Computed values

With PBEsol, we obtain for PdPt3Si4 (Amm2) a density of states N(E) averaged over approximately E<sub>F</sub> ± 0.2 eV of 0.139 states/eV per atom.
With PBEsol+D3(BJ), we obtain for CdPbS2 (P4/mmm) (at 6 GPa) a density of states N(E) averaged over approximately E<sub>F</sub> ± 0.2 eV of 0.147 states/eV per atom.